Calculated properties

## ZnSr₄ (I4/mmm), neutral missing Sr atom (VSr) (13-fold site), 25-atom cell, Zn-rich
r2SCAN+rVV10 results
defect formation energy: 1.23 eV

## GaIn₇P₄As₄ (Pmm2), neutral native P interstitial (Pᵢ), 32-atom cell, from the pure elements
MACE-MPA-0 (machine-learned potential) results
defect formation energy: 1.92 eV

## VTa₅CN₅ (P3m1), neutral antisite C on the N sublattice (C_N) (site 1 of 5), 48-atom cell, from the pure elements
PET-MAD-S 1.6 (machine-learned potential) results
defect formation energy: 1.55 eV

## Pt₇Rh₂ (P3̄1m), neutral missing Pt atom (VPt) (next to 10 Pt and 2 Rh), 27-atom cell, Rh-rich
OFR2 results
remark: doubtful: it includes the strain energy of another functional's geometry
defect formation energy: 0.94 eV